DFT results

When Al at the symmetric (10-11)[1-210] tilt GB in Ru (hcp) (segregant areal density 1.52 nm^-2) is calculated with r2SCAN meta-GGA (remark: this method missed its lab check), the energy change on moving the solute from its most stable bulk Ru site to the most stable segregation site (negative if bound) is -0.51 eV.